Calculated properties

- tetragonal HgBa2CuO4 (P4/mmm), neutral mercury vacancy, 32-atom supercell: DFT (PBEsol) density of states within about 0.4 eV of the Fermi level 0.283 states/eV per atom
- CrW5Pt2 (P-4m2): r2SCAN meta-GGA density of states within about 0.4 eV of the Fermi level 0.803 states/eV per atom, spin polarisation near the Fermi level -4.25 %, largest spin moment on one atom 2.227 μB
- triclinic Sr3PdGa3 (P-1): HSE06 hybrid DFT density of states within about 0.4 eV of the Fermi level 0.564 states/eV per atom
- cubic Mg2Sc6CO (Fm-3m): DFT-LDA density of states within about 0.4 eV of the Fermi level 0.952 states/eV per atom
- trigonal Zr5TiN6 (P-3m1), neutral titanium-on-zirconium antisite defect (site 1 of 3), 36-atom supercell: HSE06 hybrid DFT density of states within about 0.4 eV of the Fermi level 0.297 states/eV per atom
- tetragonal YCd7Se8 (P4/mmm), dopants far apart: r²SCAN+SOC density of states within about 0.4 eV of the Fermi level 0.129 states/eV per atom
- TiAu4 (C2/m), Bi substituting for Ti, 1 in 6: HSE06 hybrid DFT density of states within about 0.4 eV of the Fermi level 0.342 states/eV per atom
- tetragonal CuIn5 (I4/mcm): HSEsol density of states within about 0.4 eV of the Fermi level 0.334 states/eV per atom
- monoclinic La3Co7Ga2 (C2/m), mercury on the gallium site, 1 of 6 replaced: DFT (PBEsol) density of states within about 0.4 eV of the Fermi level 1.218 states/eV per atom, spin polarisation near the Fermi level -12.25 %, net spin moment of the cell 3.913 μB, largest spin moment on one atom 0.687 μB
- monoclinic Ru3CoAgAl5 (Cm): r²SCAN+rVV10 density of states within about 0.4 eV of the Fermi level 0.361 states/eV per atom, spin polarisation near the Fermi level -20.08 %, largest spin moment on one atom 2.066 μB
- hexagonal Ti3C2Si (P6_3/mmc), sodium on the silicon site, 1 of 8 replaced: r2SCAN meta-GGA density of states within about 0.4 eV of the Fermi level 0.360 states/eV per atom
- Mn2CoSn (F-43m), Zn substituting for Mn (next to 4 Co and 4 Mn), 1 in 16: HSE03 density of states within about 0.4 eV of the Fermi level 0.187 states/eV per atom, spin polarisation near the Fermi level 40.46 %, net spin moment of the cell 67.01 μB, largest spin moment on one atom 3.920 μB
- ZrCo2BSi (I4mm): r2SCAN meta-GGA density of states within about 0.4 eV of the Fermi level 0.458 states/eV per atom
- monoclinic La3Co2Sn7 (P2/m), nickel on the cobalt site, 1 of 4 replaced: HSE06 hybrid DFT density of states within about 0.4 eV of the Fermi level 0.431 states/eV per atom
- NiAs-type TiSe, gallium on the titanium site, 1 of 18 replaced: r2SCAN meta-GGA density of states within about 0.4 eV of the Fermi level 0.741 states/eV per atom
- orthorhombic Sr2Pt4Zn3Ga (C222): MS-B86bl density of states within about 0.4 eV of the Fermi level 0.332 states/eV per atom
- hexagonal LaPdGa (P-6m2), aluminum on the gallium site, 1 of 12 replaced: HSE06 hybrid DFT density of states within about 0.4 eV of the Fermi level 0.620 states/eV per atom
- Cu3Au-type TiIr3: SG4 density of states within about 0.4 eV of the Fermi level 0.714 states/eV per atom
- tetragonal CrPd5P (P4/mmm): HSE06 hybrid DFT density of states within about 0.4 eV of the Fermi level 0.306 states/eV per atom, spin polarisation near the Fermi level 46.18 %, largest spin moment on one atom 3.722 μB
- orthorhombic Fe8Co2Ni5Pt (Fmm2), closely spaced dopants: DFT (PBEsol) density of states within about 0.4 eV of the Fermi level 1.030 states/eV per atom, spin polarisation near the Fermi level -23.18 %, net spin moment of the cell 54.14 μB, largest spin moment on one atom 2.631 μB, interaction energy of the pair (negative for attraction) 0.060 eV
- cubic MoZn3 (Pm-3m), neutral zinc vacancy, 32-atom supercell: DFT-LDA density of states within about 0.4 eV of the Fermi level 0.303 states/eV per atom
- tetragonal Ti2PtGe2 (P4/mbm): r2SCAN meta-GGA density of states within about 0.4 eV of the Fermi level 0.653 states/eV per atom, shear modulus (Hill average) 78.53 GPa, Young's modulus (Hill average) 202.8 GPa, elastic constant C11 276.6 GPa, elastic constant C12 132.8 GPa, elastic constant C13 115.9 GPa
- tetragonal Mg3AgIn12 (P4/mmm), neutral indium vacancy (site 3 of 5), 32-atom supercell: r2SCAN meta-GGA density of states within about 0.4 eV of the Fermi level 0.410 states/eV per atom
- trigonal Hf2ZrTaFe8 (P3m1), yttrium on the hafnium site (next to 12 Fe, 3 Hf and 1 Ta), doped with 16.7% yttrium: DFT (PBEsol) density of states within about 0.4 eV of the Fermi level 1.085 states/eV per atom, spin polarisation near the Fermi level -10.78 %, net spin moment of the cell 31.79 μB, largest spin moment on one atom 1.624 μB